First-principles data

| formula | space group | theory | remark | magnetic moment per atom [μB per atom] |
|---|---|---|---|---|
| NbCrBa₂O₆ | Fm-3m, no. 225 | DD-r2SCANH | not the ground state | 0.30 |
| ULi₂N₂ | P-3m1, no. 164 | LDA+SOC | - | 0.16 |